Calculated properties

DFT (r2SCAN) predicts that trigonal SrO (11-218) (space group P-3m1) has an adsorption energy of whole CH4 in r2SCAN of -0.20 eV.

DFT (r2SCAN) predicts that hexagonal Ni14In7WTe14 (0001) (space group P6_3/m) has an adsorption energy of whole CH4 in r2SCAN of -0.53 eV.

DFT (r2SCAN) gives the (001) surface of Co2NiIr (space group Cmcm) an adsorption energy of whole CH4 in r2SCAN of -0.07 eV.

DFT (r2SCAN) gives monoclinic Nd8O9Se3 (001) (space group C2/m) an adsorption energy of whole CH4 in r2SCAN of -0.15 eV.

DFT (r2SCAN) gives orthorhombic Sr4Ti4O11 (100) (space group Amm2) an adsorption energy of whole CH4 in r2SCAN of -0.21 eV.

DFT (r2SCAN) predicts that cubic MnRuIrSi (110) (space group F-43m) has an adsorption energy of whole CH4 in r2SCAN of -0.08 eV.

DFT (r2SCAN) gives cubic Pd16Se7 (110) (space group I-43m) an adsorption energy of whole CH4 in r2SCAN of -0.24 eV.

DFT (r2SCAN) predicts that hexagonal Sr2Ge (10-10) (space group P-62m) has an adsorption energy of whole CH4 in r2SCAN of -0.12 eV.